Simulation summary

compound  space group  case  experiment  theory  remark  result
La<sub>2</sub>CCl  R-3m, no. 166  -  -  DFT (PBEsol)  -  density of states N(E) averaged over approximately E<sub>F</sub> ± 0.2 eV 0.387 states/eV per atom; average band velocity magnitude at E<sub>F</sub> 4.990 10⁵ m/s
TiTa<sub>2</sub>Nb<sub>2</sub>N<sub>5</sub>  C2/m, no. 12  -  -  DFT (PBE)  -  density of states N(E) averaged over approximately E<sub>F</sub> ± 0.2 eV 0.349 states/eV per atom
HfTi<sub>2</sub>N<sub>3</sub>  P-3m1, no. 164  -  -  DFT-LDA  -  density of states N(E) averaged over approximately E<sub>F</sub> ± 0.2 eV 0.346 states/eV per atom
HfWTe<sub>8</sub>  P422, no. 89  -  -  DFT (PBE)  -  density of states N(E) averaged over approximately E<sub>F</sub> ± 0.2 eV 0.308 states/eV per atom; G<sub>VRH</sub> 20.96 GPa; Hill Young's modulus E<sub>H</sub> 51.92 GPa; C11 76.13 GPa; C12 14.96 GPa; C13 8.79 GPa
MoC  P63/mmc  (10-10) surface, 5.0 Å film  -  rVV10  -  density of states N(E) averaged over approximately E<sub>F</sub> ± 0.2 eV 0.771 states/eV per atom
CoFe  P-6m2, no. 187  -  CoFe (Pm-3m): ordered moment = 2.9 μB (for Fe)  DFT (PBE)  not the ground state  density of states N(E) averaged over approximately E<sub>F</sub> ± 0.2 eV 1.498 states/eV per atom; average band velocity magnitude at E<sub>F</sub> 2.255 10⁵ m/s; spin polarization ratio near the Fermi energy -68.96 %; maximum spin magnetic moment on a single atom 2.450 μB
HfSeTe  P3m1, no. 156  nanosheet, number of layers: 3  -  DFT (PBE)  -  density of states N(E) averaged over approximately E<sub>F</sub> ± 0.2 eV 0.198 states/eV per atom
HfMoCN (11-20)  P3m1, no. 156  7.4 Å thick  -  DFT (PBEsol)  -  density of states N(E) averaged over approximately E<sub>F</sub> ± 0.2 eV 0.559 states/eV per atom